DFT results

- BeCa2O3 (Imm2, No. 44): HSE06+BSE binding energy of the lowest direct exciton 0.951 eV, refractive index at 589 nm with excitons 1.988
- LiTaF6 (Fm-3m, No. 225): HSE06+BSE binding energy of the lowest direct exciton 3.999 eV, energy of the lowest bright exciton 5.333 eV, refractive index at 589 nm with excitons 1.504
- Ba2TiGeO6 (Fm-3m, No. 225): HSE06+BSE binding energy of the lowest direct exciton 0.612 eV, refractive index at 589 nm with excitons 2.401
- YGe2TaO8 (I-4m2, No. 119): HSE06+BSE binding energy of the lowest direct exciton 0.788 eV, energy of the lowest bright exciton 4.755 eV, refractive index at 589 nm with excitons 2.138